DFT-r2SCAN gives a Ga atom (bonded to 4 O; 3.45 Å from the defect) at interstitial H (charge +1; as a hydroxyl; nearest metals In at 2.7 Å, In at 2.7 Å, In at 2.8 Å, Ga at 3.0 Å and Ga at 3.4 Å) in amorphous In-Ga oxide (In:Ga = 1:1) (remark: not checked against measurements; a learned potential made the glass; without the cell's charged background, about 0.2 eV higher per unit of positive charge; with the core hole its sign may differ) a Ga 1s BE shift (initial state only) vs. mean Ga BE of the defect-free film of 0.01 eV and an initial-state Ga 1s core-level binding energy shift relative to the same atom in the defect-free structure of 0.01 eV.